crystal	space group	case	theory	remark	highest Γ-point phonon frequency [1/cm]
trigonal WZr<sub>2</sub>S<sub>2</sub>Se<sub>4</sub>	No. 156	-	GFN1-xTB (tight binding)	doubtful: it relaxed to a cell whose proportions differ from the given one's by over 8%; without LO-TO splitting	373
trigonal Cd<sub>5</sub>ZnSe<sub>4</sub>Te<sub>2</sub>	No. 156	-	Stillinger-Weber (force field)	without LO-TO splitting	300
Ta2Au3	I4/mmm	-	PET-MAD-S 1.6 (machine-learned potential)	without LO-TO splitting	159
chalcopyrite BeGeN<sub>2</sub>	-	-	GGA-PBEsol	without LO-TO splitting	762
rhombohedral Y<sub>6</sub>MoO<sub>12</sub>	No. 148	-	r²SCAN+D3(BJ)	without LO-TO splitting	767
tetragonal NaAgCrO<sub>4</sub>	No. 82	-	PET-MAD-S 1.6 (machine-learned potential)	without LO-TO splitting	875
BeCd3S2Te2	R3m	-	MACE-MPA-0 (machine-learned potential)	without LO-TO splitting	476
Cd4Sn2S3Te3	P3m1	-	PET-OMAD-S (machine-learned potential)	without LO-TO splitting	218
rhombohedral Ta<sub>5</sub>C<sub>4</sub>N	No. 166	-	PET-OMat-S (machine-learned potential)	without LO-TO splitting	644
WCo6	I4/mmm	-	PET-OMat-S (machine-learned potential)	without LO-TO splitting	245
monoclinic C<sub>2</sub>H<sub>6</sub>Cl<sub>2</sub>SO	No. 4	under 2 GPa pressure	rVV10	without LO-TO splitting	3116
La3CuZrS7	P63	-	PET-OMat-S (machine-learned potential)	without LO-TO splitting	371
tetragonal HfCo<sub>2</sub>Ni<sub>2</sub>Ga<sub>3</sub>	No. 115	-	MACE-MPA-0 (machine-learned potential)	without LO-TO splitting	230
tetragonal Lu<sub>2</sub>Pd<sub>3</sub>ZnSi<sub>4</sub>	No. 115	-	HSE	without LO-TO splitting	379
tetragonal NbAu	No. 123	-	LDA	without LO-TO splitting	195
orthorhombic V<sub>4</sub>Al	No. 69	-	PET-OMat-S (machine-learned potential)	without LO-TO splitting	313
orthorhombic LaPd<sub>4</sub>Zn	No. 65	-	SevenNet-0 (machine-learned potential)	without LO-TO splitting	229
VNi2Si3	R3m	-	PET-OMat-S (machine-learned potential)	without LO-TO splitting	358
Cs2SnCl3Br	I4mm	-	GGA-PBEsol	without LO-TO splitting	171
orthorhombic BDyPRu₂	Cmcm, No. 63	-	MACE-MPA-0 (machine-learned potential)	without LO-TO splitting	806
rhombohedral RbCd<sub>4</sub>P<sub>2</sub>As	No. 166	-	PET-OMat-S (machine-learned potential)	without LO-TO splitting	254
rhombohedral ordered Mg<sub>0.25</sub>Zn<sub>0.75</sub>Se<sub>0.75</sub>Te<sub>0.25</sub>	No. 160	-	MACE-MPA-0 (machine-learned potential)	without LO-TO splitting	278
trigonal Hg<sub>5</sub>CdS<sub>3</sub>Se<sub>3</sub>	No. 156	-	PET-OMat-S (machine-learned potential)	without LO-TO splitting	262
trigonal CsCdInCl<sub>6</sub>	No. 149	-	optPBE-vdW	without LO-TO splitting	252